{"formula": "low-density a-InGaZnO4 model with ρ = 5.24 g·cm⁻³", "case": "In atom (neighbours O at 1.98, 2.06, 2.11 and 2.20 Å; nearest metal Ga at 3.34 Å; 4.55 Å from the defect) at an O vacancy (charge +1; the missing O was bonded to 2 Ga and 2 Zn; nearest metals Ga at 1.7 Å, Ga at 1.9 Å, Zn at 2.5 Å, Zn at 3.3 Å and Zn at 3.7 Å)", "xc": "LAK on r2SCAN geometries", "remark": "a learned potential made the glass; this form is never the stable one in HSE06", "net s spin on the atom (in its PAW sphere) [electrons]": 0.002, "net p spin on the atom (in its PAW sphere) [electrons]": 0.001, "net d spin on the atom (in its PAW sphere) [electrons]": 0.000}
{"formula": "Ga-Zn-O in the amorphous phase (Ga:Zn at. ratio 1:1)", "case": "O atom (neighbours Ga at 1.83 Å (which has 2 O), Ga at 1.86 Å (4 O), Ga at 1.93 Å (5 O); 2.95 Å from the defect) at an O vacancy holding one H (charge 0; as H on metal; the missing O was bonded to 2 Ga and 1 Zn; nearest metals Ga at 1.6 Å, Ga at 1.9 Å, Zn at 2.5 Å, Zn at 3.0 Å and Zn at 3.3 Å)", "xc": "DFT (r2SCAN)", "remark": "a learned potential made the glass; this form is never the stable one in HSE06", "net s spin on the atom (in its PAW sphere) [electrons]": 0.005, "net p spin on the atom (in its PAW sphere) [electrons]": 0.064}
{"formula": "Ga-Zn-O in the amorphous phase (Ga:Zn at. ratio 5:1)", "case": "O atom (neighbours Ga at 1.83 Å (which has 4 O), Zn at 1.91 Å (4 O), Ga at 1.91 Å (4 O); 2.11 Å from the defect) at an O vacancy (charge +1; the missing O was bonded to 2 Ga and 1 Zn; nearest metals Ga at 1.6 Å, Ga at 1.7 Å, Zn at 2.2 Å, Ga at 2.9 Å and Ga at 3.2 Å)", "xc": "DFT (r2SCAN)", "remark": "a learned potential made the glass; this form is never the stable one in HSE06", "net s spin on the atom (in its PAW sphere) [electrons]": 0.010, "net p spin on the atom (in its PAW sphere) [electrons]": 0.041}
{"formula": "Ga-Zn-O in the amorphous phase (Ga:Zn at. ratio 1:2)", "case": "O atom (neighbours Ga at 1.85 Å (which has 4 O), Zn at 1.95 Å (4 O), Zn at 1.97 Å (4 O); 4.94 Å from the defect) at an O vacancy holding one H (charge 0; as H on metal; the missing O was bonded to 4 Zn; nearest metals Zn at 1.7 Å, Zn at 2.0 Å, Zn at 2.3 Å, Zn at 2.7 Å and Zn at 3.2 Å)", "xc": "HSE06 on r2SCAN geometries", "remark": "a learned potential made the glass; it may ionize in a larger cell; this form is never the stable one in HSE06", "net s spin on the atom (in its PAW sphere) [electrons]": 0.008, "net p spin on the atom (in its PAW sphere) [electrons]": 0.042}